C (Fd-3m, cubic), lattice vacancy, charge -2, spin 1, about C3v symmetry, nucleus: C with 3 C at 1.49 to 1.50 Å, with the most spin, mean of 3 alike
functional: PBEsol on HSE06 geometries
remark: not a gapped ground state in this method
¹³C isotropic hyperfine parameter a_iso: 98.8 MHz
axial component b of the carbon-13 hyperfine tensor (A∥ = a + 2b): 22.0 MHz
net unpaired spin inside the atomic Voronoi polyhedron: 0.422 electrons

Ti5Si3 (P63/mcm), Ti on Si's site paired with one Si vacancy
functional: r2SCAN
remark: not checked against measurements; uses lower magnetic states in which it wasn't relaxed
activation volume of migration along the c axis: 2.3 Å³
attempt frequency ν* along the c axis (Vineyard): 62 THz
unstable-mode frequency (magnitude) at the saddle point for diffusion along [001]: 4.8 THz